Simulation summary

Calculations on atomic bromine adsorbed on molybdenum (111) with detailed balance with unit sticking on r2SCAN+rVV10//rev-vdW-DF2 (remark: the same calculation in rev-vdW-DF2 missed its lab check on binding energies) yield a log10 k$_{des}$(200 °C) in s⁻¹ of -31.6, a log10 k$_{des}$(300 °C) in s⁻¹ of -23.7 and a log10 k$_{des}$(400 °C) in s⁻¹ of -18.1. With detailed balance with unit sticking on r2SCAN+rVV10//rev-vdW-DF2, we obtain for surface-bound SiBrI$_3$ on (10$\bar{1}$1)-oriented hexagonal MoSi$_2$ with silicon termination (remark: the same calculation in rev-vdW-DF2 missed its lab check on binding energies) a log10 k$_{des}$(200 °C) in s⁻¹ of 10.5, a log10 k$_{des}$(300 °C) in s⁻¹ of 11.6 and a log10 k$_{des}$(400 °C) in s⁻¹ of 12.4. With detailed balance with unit sticking on optB88-vdW//rev-vdW-DF2, we obtain for AlH2Cl adsorbed on Ir(111) (remark: the same calculation in rev-vdW-DF2 missed its lab check on binding energies; a bond is so stretched that an adsorbate may be little more than its pieces) a log10 k$_{des}$(200 °C) in s⁻¹ of -24.5, a log10 k$_{des}$(300 °C) in s⁻¹ of -17.3 and a log10 k$_{des}$(400 °C) in s⁻¹ of -12.3. With detailed balance with unit sticking on rev-vdW-DF2, we obtain for Ru(C6H6)(chd) adsorbed on Al-terminated RuAl(100) (chd: 1,3-cyclohexadiene) (remark: this method missed its lab check on binding energies) a log10 k$_{des}$(200 °C) in s⁻¹ of 11.1, a log10 k$_{des}$(300 °C) in s⁻¹ of 12.2 and a log10 k$_{des}$(400 °C) in s⁻¹ of 12.8. Calculations on AlClI$_2$ on Al-terminated Al$_3$Ta(110) with detailed balance with unit sticking on rev-vdW-DF2 (remark: this method missed its lab check on binding energies) yield a log10 k$_{des}$(200 °C) in s⁻¹ of -9.1, a log10 k$_{des}$(300 °C) in s⁻¹ of -4.5 and a log10 k$_{des}$(400 °C) in s⁻¹ of -1.3. With detailed balance with unit sticking on optB88-vdW//rev-vdW-DF2, we obtain for CH3NH2 adsorbed on N-terminated ε-TaN(10-11) (remark: the same calculation in rev-vdW-DF2 missed its lab check on binding energies) a log10 k$_{des}$(200 °C) in s⁻¹ of -3.1, a log10 k$_{des}$(300 °C) in s⁻¹ of 0.3 and a log10 k$_{des}$(400 °C) in s⁻¹ of 2.6. With detailed balance with unit sticking on optB88-vdW//rev-vdW-DF2, we obtain for CH$_2$CHCHCO on Rh(211) (remark: the same calculation in rev-vdW-DF2 missed its lab check on binding energies) a log10 k$_{des}$(200 °C) in s⁻¹ of -12.9, a log10 k$_{des}$(300 °C) in s⁻¹ of -7.3 and a log10 k$_{des}$(400 °C) in s⁻¹ of -3.4. With detailed balance with unit sticking on rev-vdW-DF2, we obtain for CH$_3$CHNCH$_3$ on the Al/Ni-terminated (110) surface of NiAl (remark: this method missed its lab check on binding energies) a log10 k$_{des}$(200 °C) in s⁻¹ of 6.7, a log10 k$_{des}$(300 °C) in s⁻¹ of 8.2 and a log10 k$_{des}$(400 °C) in s⁻¹ of 9.3. Calculations on PF$_3$ adsorbed at the Ru/Si-terminated (110) face of CsCl-type RuSi with detailed balance with unit sticking on optB88-vdW//rev-vdW-DF2 (remark: the same calculation in rev-vdW-DF2 missed its lab check on binding energies) yield a log10 k$_{des}$(200 °C) in s⁻¹ of 1.3, a log10 k$_{des}$(300 °C) in s⁻¹ of 3.9 and a log10 k$_{des}$(400 °C) in s⁻¹ of 5.7. With detailed balance with unit sticking on RPBE//rev-vdW-DF2, we obtain for MoOCl on Si-terminated Mo$_3$Si(110) (remark: the same calculation in rev-vdW-DF2 missed its lab check on binding energies) a log10 k$_{des}$(200 °C) in s⁻¹ of -22.7, a log10 k$_{des}$(300 °C) in s⁻¹ of -15.6 and a log10 k$_{des}$(400 °C) in s⁻¹ of -10.6. With detailed balance with unit sticking on r2SCAN+rVV10//rev-vdW-DF2, we obtain for O$_2$ on the Al/Rh-terminated (110) surface of RhAl (remark: the same calculation in rev-vdW-DF2 missed its lab check on binding energies; some starts fell apart, so it may be short-lived) a log10 k$_{des}$(200 °C) in s⁻¹ of 2.7, a log10 k$_{des}$(300 °C) in s⁻¹ of 5.1 and a log10 k$_{des}$(400 °C) in s⁻¹ of 6.7. With detailed balance with unit sticking on RPBE//rev-vdW-DF2, we obtain for SiH$_4$ on Si-terminated TiSi(210) (b < c < a setting) (remark: the same calculation in rev-vdW-DF2 missed its lab check on binding energies) a log10 k$_{des}$(200 °C) in s⁻¹ of 11.7, a log10 k$_{des}$(300 °C) in s⁻¹ of 12.5 and a log10 k$_{des}$(400 °C) in s⁻¹ of 13.0. With detailed balance with unit sticking on rev-vdW-DF2, we obtain for cyclo[CH2CH2CH2CH2CHCH] adsorbed on Al-terminated γ-TiAl(110) (remark: this method missed its lab check on binding energies) a log10 k$_{des}$(200 °C) in s⁻¹ of 10.4, a log10 k$_{des}$(300 °C) in s⁻¹ of 11.3 and a log10 k$_{des}$(400 °C) in s⁻¹ of 11.9. With detailed balance with unit sticking on r2SCAN+rVV10//rev-vdW-DF2, we obtain for Al(N(CH$_3$)$_2$)2F on the Al termination of Al$_3$Ti(110) (remark: the same calculation in rev-vdW-DF2 missed its lab check on binding energies) a log10 k$_{des}$(200 °C) in s⁻¹ of -12.2, a log10 k$_{des}$(300 °C) in s⁻¹ of -6.6 and a log10 k$_{des}$(400 °C) in s⁻¹ of -2.7. With detailed balance with unit sticking on optB88-vdW//rev-vdW-DF2, we obtain for SiBrCl3 adsorbed on Si-terminated C54-TiSi2(111) (remark: the same calculation in rev-vdW-DF2 missed its lab check on binding energies) a log10 k$_{des}$(200 °C) in s⁻¹ of 11.6, a log10 k$_{des}$(300 °C) in s⁻¹ of 12.3 and a log10 k$_{des}$(400 °C) in s⁻¹ of 12.9. Calculations on CO adsorbed on Sc/Si-terminated ScSi(010) (axes c < a < b) with detailed balance with unit sticking on optB88-vdW//rev-vdW-DF2 (remark: the same calculation in rev-vdW-DF2 missed its lab check on binding energies; the program warned about an electronic state) yield a log10 k$_{des}$(200 °C) in s⁻¹ of -1.3, a log10 k$_{des}$(300 °C) in s⁻¹ of 1.8 and a log10 k$_{des}$(400 °C) in s⁻¹ of 3.9. With detailed balance with unit sticking on RPBE//rev-vdW-DF2, we obtain for SiI$_3$CH$_3$ on Si-terminated HfSi(210) (b < c < a setting) (remark: the same calculation in rev-vdW-DF2 missed its lab check on binding energies; an adsorbate has partly split; some starts fell apart, so it may be short-lived) a log10 k$_{des}$(200 °C) in s⁻¹ of 9.6, a log10 k$_{des}$(300 °C) in s⁻¹ of 10.9 and a log10 k$_{des}$(400 °C) in s⁻¹ of 11.7. Calculations on SiH$_2$Br$_2$ on W(110) with detailed balance with unit sticking on RPBE//rev-vdW-DF2 (remark: the same calculation in rev-vdW-DF2 missed its lab check on binding energies; some starts fell apart, so it may be short-lived) yield a log10 k$_{des}$(200 °C) in s⁻¹ of -2.2, a log10 k$_{des}$(300 °C) in s⁻¹ of 1.1 and a log10 k$_{des}$(400 °C) in s⁻¹ of 3.4. With detailed balance with unit sticking on optB88-vdW//rev-vdW-DF2, we obtain for SiCl$_2$I$_2$ surface species on an WSi$_2$(112) slab (tetragonal, Si-terminated) (remark: the same calculation in rev-vdW-DF2 missed its lab check on binding energies; an adsorbate has partly split) a log10 k$_{des}$(200 °C) in s⁻¹ of -2.1, a log10 k$_{des}$(300 °C) in s⁻¹ of 1.0 and a log10 k$_{des}$(400 °C) in s⁻¹ of 3.2. Calculations on O$_2$ on Si-terminated Mo$_5$Si$_3$(110) with detailed balance with unit sticking on r2SCAN+rVV10//rev-vdW-DF2 (remark: the same calculation in rev-vdW-DF2 missed its lab check on binding energies; some starts fell apart, so it may be short-lived) yield a log10 k$_{des}$(200 °C) in s⁻¹ of -12.4, a log10 k$_{des}$(300 °C) in s⁻¹ of -7.4 and a log10 k$_{des}$(400 °C) in s⁻¹ of -3.9. With detailed balance with unit sticking on optB88-vdW//rev-vdW-DF2, we obtain for cyclopentadiene adsorbed on Al/Sc-terminated Al$_3$Sc(111) (remark: the same calculation in rev-vdW-DF2 missed its lab check on binding energies) a log10 k$_{des}$(200 °C) in s⁻¹ of 5.5, a log10 k$_{des}$(300 °C) in s⁻¹ of 7.6 and a log10 k$_{des}$(400 °C) in s⁻¹ of 9.0. Calculations on SiO adsorbed on Co/Si-terminated CoSi(100) with detailed balance with unit sticking on optB88-vdW//rev-vdW-DF2 (remark: the same calculation in rev-vdW-DF2 missed its lab check on binding energies) yield a log10 k$_{des}$(200 °C) in s⁻¹ of -8.4, a log10 k$_{des}$(300 °C) in s⁻¹ of -4.1 and a log10 k$_{des}$(400 °C) in s⁻¹ of -1.1. With detailed balance with unit sticking on rev-vdW-DF2, we obtain for surface-bound cyclohexa-1,3-diene on the (10$\bar{1}$5) facet of Ru (chd: 1,3-cyclohexadiene) (remark: this method missed its lab check on binding energies) a log10 k$_{des}$(200 °C) in s⁻¹ of -14.5, a log10 k$_{des}$(300 °C) in s⁻¹ of -8.9 and a log10 k$_{des}$(400 °C) in s⁻¹ of -5.0. Calculations on CH$_3$CCH on Si-terminated NbSi$_2$(10$\bar{1}$2) with detailed balance with unit sticking on r2SCAN+rVV10//rev-vdW-DF2 (remark: the same calculation in rev-vdW-DF2 missed its lab check on binding energies) yield a log10 k$_{des}$(200 °C) in s⁻¹ of -11.5, a log10 k$_{des}$(300 °C) in s⁻¹ of -6.5 and a log10 k$_{des}$(400 °C) in s⁻¹ of -2.9. Calculations on HCHO on the Al/Co-terminated (110) surface of CoAl with detailed balance with unit sticking on r2SCAN+rVV10//rev-vdW-DF2 (remark: the same calculation in rev-vdW-DF2 missed its lab check on binding energies; the slab's lower magnetic state isn't used) yield a log10 k$_{des}$(200 °C) in s⁻¹ of -4.4, a log10 k$_{des}$(300 °C) in s⁻¹ of -0.6 and a log10 k$_{des}$(400 °C) in s⁻¹ of 2.1. Calculations on F atom adsorbed on the Si-terminated CoSi$_2$(111) surface with detailed balance with unit sticking on r2SCAN+rVV10//rev-vdW-DF2 (remark: the same calculation in rev-vdW-DF2 missed its lab check on binding energies) yield a log10 k$_{des}$(200 °C) in s⁻¹ of -37.0, a log10 k$_{des}$(300 °C) in s⁻¹ of -28.0 and a log10 k$_{des}$(400 °C) in s⁻¹ of -21.7. Calculations on H$_2$O on Si-terminated NiSi$_2$(111) with detailed balance with unit sticking on r2SCAN+rVV10//rev-vdW-DF2 (remark: the same calculation in rev-vdW-DF2 missed its lab check on binding energies) yield a log10 k$_{des}$(200 °C) in s⁻¹ of 11.8, a log10 k$_{des}$(300 °C) in s⁻¹ of 12.2 and a log10 k$_{des}$(400 °C) in s⁻¹ of 12.5. With detailed balance with unit sticking on optB88-vdW//rev-vdW-DF2, we obtain for HfN(100) slab with Hf/N termination carrying adsorbed Hf(N(CH$_3$)$_2$)4 (remark: the same calculation in rev-vdW-DF2 missed its lab check on binding energies; the program warned about an electronic state) a log10 k$_{des}$(200 °C) in s⁻¹ of -13.1, a log10 k$_{des}$(300 °C) in s⁻¹ of -6.8 and a log10 k$_{des}$(400 °C) in s⁻¹ of -2.4. With detailed balance with unit sticking on optB88-vdW//rev-vdW-DF2, we obtain for CH$_2$CHCHCCH$_2$ adspecies on the Si-terminated (011) surface of PtSi (cell axes b < a < c) (remark: the same calculation in rev-vdW-DF2 missed its lab check on binding energies) a log10 k$_{des}$(200 °C) in s⁻¹ of -11.6, a log10 k$_{des}$(300 °C) in s⁻¹ of -6.3 and a log10 k$_{des}$(400 °C) in s⁻¹ of -2.7.